Simulation summary

| crystal | symmetry | system | functional | remark | dissociative adsorption barrier of gas-phase H2S (MLIP, on MLIP-relaxed structures) [eV] |
|---|---|---|---|---|---|
| intermetallic LaNi2Ga5 | Immm | (103)-oriented surface | PET-MAD, on structures that it relaxed and DFT didn't | on (103), with the saddle 0.62 eV below the gas | 0.00 |